Computed values

Cl_O defect in amorphous InGaZnO4 with a low mass density of 5.24 g cm⁻³, Fermi level at Ec, μ referenced to ½E[Cl2] and ½E[O2] by HSE (remark: a learned potential made the glass; not checked against measurements) -> standard deviation of the formation energy over sites, charge state +1 0.34 eV